First-principles data

We ran HSE06, on the structure from r2SCAN+rVV10, of the electrons alone, at long wavelengths on TlYS2 (R-3m) and found that its refractive index n (HSE06) is 2.519 and its HSE06-calculated refractive-index anisotropy Δn is 0.128.

When BeB2C2 (Cc) is calculated with HSE06, on the structure from r2SCAN, of the electrons alone, at long wavelengths, the refractive index n (HSE06) is 2.628 and the HSE06-calculated refractive-index anisotropy Δn is 0.384.

When cubic thallium vanadium sulfide (I-43m, cubic) is calculated with HSE06, on the structure from r2SCAN+rVV10, of the electrons alone, at long wavelengths, the refractive index n (HSE06) is 2.670 and the HSE06-calculated refractive-index anisotropy Δn is 0.000.

When tetragonal CaBe2N2 (I4/mcm, tetragonal) is calculated with HSE06, on the structure from r2SCAN, of the electrons alone, at long wavelengths, the refractive index n (HSE06) is 2.132 and the HSE06-calculated refractive-index anisotropy Δn is 0.029.